First-principles data

Crystal, System, Theory, Remark, "Segregation energy averaged over the antisite atoms (from a substitutional site in bulk Al3Sc, negative = favourable) [eV]"
Sc substituting for Al at the asymmetric 35.4° grain boundary (1 -4 1)/(-11 -4 5) (Σ27) in L12 Al3Sc, "lowest arrangement found, 0.94 antisite atoms per nm²", GGA-PBEsol, not checked against measurements, -1.43